Computed values

Formula & System & Method & Remark & Result \\
\hline
HfO$_2$ on SiO$_2$ (both amorphous) & O atom (bonded to 2 Si at 1.63 Å with an angle of 130°; 5.9 Å into the amorphous SiO2 from the interface) in a stack & PBEsol ΔSCF on HSE06 geometries & atoms' shifts narrowly missed their lab check; one small model of the interface; includes this model's interface dipole & core-level O 1s binding-energy shift (relative to the mean line inside the amorphous HfO2) 1.81 eV; initial-state part of the O 1s shift (relative to the mean line inside the amorphous HfO2) 0.22 eV; final-state (screening) part of the O 1s shift (relative to the mean line inside the amorphous HfO2) 1.59 eV \\
amorphous InGaZnO$_4$ (a-InGaZnO$_4$) & O atom (neighbours Ga at 1.81 Å (which has 4 O), Ga at 1.86 Å (4 O), In at 2.23 Å (6 O); 2.62 Å from the defect) at an O vacancy (charge +2; the missing O was bonded to 1 In, 1 Ga and 2 Zn; nearest metals Zn at 1.9 Å, Ga at 2.1 Å, Zn at 2.5 Å, In at 3.0 Å and Ga at 3.1 Å) & HSE06 ΔSCF on r²SCAN geometries & not checked against measurements; a learned potential made the glass; without the cell's charged background, about 0.2 eV higher per unit of positive charge & core-level O 1s binding-energy shift (relative to its element's mean in the defect-free film) 0.59 eV \\
Mo(110) slab with a p(2×1) array of O adatoms in threefold-coordinated hollows (½ monolayer) & O atom (bonded to H and C; donating an H bond to O) of intact adsorbed tBuCOOH, coverage 0.89 per nm² & PBEsol ΔSCF on r²SCAN+rVV10 geometries & not checked against measurements & core-level O 1s binding-energy shift (relative to O bonded to H and C in gaseous tBuCOOH, after adding the adsorbate-free surface's work function) -1.50 eV \\
amorphous In-Ga-Zn oxide (In:Ga:Zn = 10:1:1) & O atom (of a hydroxyl; neighbours Zn at 1.98 Å (which has 5 O), Zn at 2.11 Å (4 O), In at 2.28 Å (5 O); H at 0.994 Å; 0.99 Å from the defect) at an O vacancy holding two H (charge +2; as one H on metal and a hydroxyl; the missing O was bonded to 2 In, 1 Ga and 1 Zn; nearest metals In at 2.1 Å, Zn at 2.2 Å, In at 2.2 Å, Ga at 2.4 Å and Ga at 3.7 Å) & HSE06 ΔSCF on r²SCAN geometries & a learned potential made the glass; without the cell's charged background, about 0.2 eV higher per unit of positive charge & core-level O 1s binding-energy shift (relative to its element's mean in the defect-free film) 1.16 eV \\
amorphous In-Ga oxide (In:Ga = 1:1) & O atom (neighbours Ga at 1.83 Å (which has 5 O), In at 2.05 Å (5 O), In at 2.12 Å (5 O)), defect-free, quenched sample 4 & LAK ΔSCF on r²SCAN geometries & not checked against measurements; a learned potential made the glass & core-level O 1s binding-energy shift (relative to its element's mean in the defect-free film) -0.33 eV \\
OH-terminated amorphous SiO$_2$ (4.1 OH nm⁻²) & O atom (in Cl2MoO; bonded to Mo) of the adsorbed product of the step O-H* + O-MoOCl3* → (O)2MoOCl2* + HCl (earlier: MoOCl4 binds at O-H and loses Cl as HCl), coverage 0.69 per nm² & HSE06 ΔSCF on r²SCAN+rVV10 geometries & not checked against measurements; one small patch, and a learned potential made the glass; the surface is metastable, as it has a lower form; the product may have lower forms & core-level O 1s binding-energy shift (relative to O bonded to Mo in gaseous MoOCl4) -0.93 eV \\
amorphous HfO$_2$ on single-layer WS$_2$ & O atom (bonded to 2 Hf at 1.92 to 1.97 Å with an angle of 136°; 6.6 Å into the amorphous HfO2 from the interface) in a stack & r²SCAN ΔSCF on HSE06+D3(BJ) geometries & atoms' shifts narrowly missed their lab check; one small model of the interface & core-level O 1s binding-energy shift (relative to the mean line inside the amorphous HfO2) -0.49 eV \\
amorphous In-Ga-Zn oxide (In:Ga:Zn = 4:2:3) & O atom (neighbours Ga at 1.96 Å (which has 5 O), Ga at 2.10 Å (5 O), In at 2.22 Å (6 O)), defect-free, quenched sample 1 & LAK ΔSCF on r²SCAN geometries & not checked against measurements; a learned potential made the glass & core-level O 1s binding-energy shift (relative to its element's mean in the defect-free film) -0.35 eV \\